## monoclinic IrYO4 [P2_1/c, #14]
r2SCAN results
ΔEf: -2.11 eV per atom

## monoclinic In3Te2Se2 [C2/m, #12]
r²SCAN+rVV10 results
ΔEf: -0.51 eV per atom

## Ru16AlSi15 [Fm-3m]
r2SCAN results
ΔEf: -0.68 eV per atom

## monoclinic GeIrSe [P2_1, #4]
r²SCAN+rVV10 results
ΔEf: -0.47 eV per atom